Crystal  System  Method  Result
gaseous ZrCl4(thf)  thf: tetrahydrofuran  PBE0-D3(BJ)  smallest Zr-Cl interatomic distance, central atom to ligand 2.351 Å; longest Zr–Cl distance from central atom to ligand 2.363 Å; d(Zr-O), centre to ligand 2.312 Å; intrinsic atomic orbital partial charge on the central zirconium 1.29 e; central-atom Zr charge from Bader charge analysis 2.44 e
gaseous ZrCl3(NHMe)⁻  doublet, anion of: trichloro(methylamido)zirconium  ωB97X-D3(BJ)  minimum Zr–Cl distance between central atom and ligand 2.449 Å; longest Zr–Cl distance from the central atom to a ligand 2.459 Å; r(Zr-N) 2.049 Å; minimum bond angle θ(Cl–Zr–Cl) 103 °; largest ∠Cl–Zr–Cl 128 °; smallest Cl–Zr–N bond angle 100 °
gaseous ZrCl2(NMe2)2  name: dichlorobis(dimethylamido)zirconium  ωB97X-D3(BJ)  minimum Zr–Cl distance between central atom and ligand 2.374 Å; longest Zr–Cl distance from the central atom to a ligand 2.387 Å; centre-to-ligand Zr–N distance 1.991 Å; angle subtended at Zr by two Cl atoms 113 °; smallest Cl–Zr–N bond angle 107 °; maximum bond angle θ(Cl-Zr-N) 111 °
gaseous ZrCl3(NHtBu)  -  PBE0-D3(BJ)  smallest Zr-Cl interatomic distance, central atom to ligand 2.338 Å; longest Zr–Cl distance from central atom to ligand 2.351 Å; d(Zr-N), centre to ligand 1.980 Å; intrinsic atomic orbital partial charge on the central zirconium 1.31 e; central-atom Zr charge from Bader charge analysis 2.38 e